DFT results

| formula | space group | case | functional | remark | result |
|---|---|---|---|---|---|
| CrNbTe4 | P2/m, #10 | - | r2SCAN+rVV10 | - | magnetic moment 0.00 μB per atom |
| In3VO6 (21-34) surface | R-3, #148 | outermost layer InO, subsurface InO and O | r²SCAN | - | tensile surface stress averaged over directions 1.1 N/m |
| c-In2O3 | - | oxygen-site nitrogen paired with indium-site titanium | HSE | - | binding energy (positive if they attract) (Fermi level at mid-gap) 0.48 eV; binding energy (positive if they attract) (Fermi level at the conduction band's bottom) 0.53 eV; binding energy (positive if they attract) (between neutral defects) 1.21 eV |
| Mg3ReH7 | P63/mmc | Mg and Re on each other's sites, charge: 0 | r²SCAN | Another defect let the crystal relax to a form that is 2 meV per atom lower, so the crystal is unstable at 0 K | energy to exchange two nearby atoms 5.16 eV |
| BaAg2GaSn (011) surface | Imm2, #44 | outermost layer Ba, subsurface Sn | r²SCAN | - | work function 1.92 eV |
| Dy2O3 | Ia-3 | interstitial Dy | r2SCAN with HSE06 band edges | 4f levels left out | transition level above valence band (0/-1) 5.15 eV; transition level below conduction band (0/-1) 0.33 eV |
| beta-As2Te3 | R-3m, #166 | neutral vacant tellurium site, Wyckoff position 6c at (0, 0, 0.22), Te-rich limit | r2SCAN+rVV10 | - | formation energy 1.04 eV |
| X1-Y2SiO5 | - | vacant oxygen site, at (0.29, 0.07, 0.34) on a 4e lattice site | HSE | - | transition level above valence band (+2/0) 3.67 eV; transition level below conduction band (+2/0) 2.85 eV; transition level above valence band (0/-1) 5.95 eV; transition level below conduction band (0/-1) 0.57 eV; transition level above valence band (-1/-2) 6.15 eV; transition level below conduction band (-1/-2) 0.36 eV |
| Cu2In2O5 (100) surface | Pna2_1, #33 | outermost layer a half layer of O, subsurface Cu, In, a half layer of O, O, 2 O, In, Cu, Cu, In, 2 O, O, 2 O, In, Cu, Cu, In, 2 O and O, from the bulk band edges | r²SCAN | - | electron affinity 4.95 eV |
| rutile ZnF2 | P4_2/mnm, #136 | interstitial hydrogen atom | r2SCAN with HSE06 band edges | - | transition level above valence band (+1/-1) 5.09 eV; transition level below conduction band (+1/-1) 1.06 eV |
| DyZnPO (10-14) surface | R-3m, #166 | outermost layer ZnO, subsurface P, from the bulk band edges | HSE | 4f levels left out | electron affinity 2.54 eV |
| W2Ga5 (100) surface | P4/mbm, #127 | outermost layer a half layer of Ga, subsurface W | r²SCAN | - | work function 4.85 eV |
| Mg3Ag4 (110) surface | I4/mmm, #139 | outermost layer Mg3Ag4, subsurface Mg3Ag4 | r²SCAN | - | outer atoms move out from slab middle (Ag) -0.09 Å; outer atoms move out from slab middle (Mg) 0.06 Å |
| zinc-blende GaAs | F-43m, #216 | tin interstitial migration, net charge 0 | r²SCAN | The lowest form's or the saddle's largest moves, in the smaller cell and then in HSE06, add up to over 0.8 Å, so HSE06's value is less sure | migration barrier (in all three dimensions) 0.74 eV |
| InAl3N4 | Cm, #8 | vacant indium site | HSE | - | transition level above valence band (-2/-3) 2.80 eV; transition level below conduction band (-2/-3) 0.71 eV |
| InGa3N4 | P-43m | neutral In vacancy, In-rich | r²SCAN | - | unrelaxed formation energy 6.11 eV; change of net moment 3 μB |
| stannite CuZn2InS4 | - | antisite zinc on the copper sublattice, at the allowed chemical potentials that minimize its formation energy | r2SCAN with HSE06 band edges | - | formation energy with Fermi level at valence band top (charge +1) -0.91 eV; formation energy with Fermi level at valence band top (charge 0) 1.10 eV |
| hafnon (HfSiO4) | - | silicon-site aluminum paired with oxygen-site fluorine | HSE | Al_Si–F_O(-2) has rearranged away from the named sites; the host may rearrange around Al_Si–F_O(-2); shallow levels aren't counted | lowest stable charge -2 e |
| La2Ni3 (010) surface | Cmce, #64 | outermost layer La, subsurface Ni | r²SCAN | - | outer atoms move out from slab middle (La) 0.04 Å |
| zinc-blende GaP | F-43m | S on P's site next to Zn on Ga's site | HSE | - | net spin moment (charge 0) 0 μB |
| Sn5W8O22 | P6_3/m, #176 | vacant oxygen site, on the 2a site, fractional coordinates 0, 0, 0.25 | r2SCAN with HSE06 band edges | - | transition level above valence band (+2/+1) 1.04 eV; transition level below conduction band (+2/+1) 1.31 eV; transition level above valence band (+1/0) 1.35 eV; transition level below conduction band (+1/0) 1.01 eV |
| beta-TeO2 (106) surface | Pbca, #61 | outermost layer O (out of TeO), subsurface TeO (out of TeO2), O, O (out of TeO2), Te (out of TeO) and TeO, from the bulk band edges | r2SCAN+rVV10 | - | electron affinity 3.59 eV |
| TaS2Br | Cmcm, #63 | - | r2SCAN+rVV10 | - | exfoliation energy 21.4 meV/Å²; exfoliation energy 70 meV/atom; layer ionisation energy 5.64 eV; layer electron affinity 4.54 eV |
| HgC4N3H5Cl2 (001) surface | P2_1/m, #11 | outermost layer H, subsurface C and 2 H, from the bulk band edges | HSE | - | ionization energy 6.37 eV |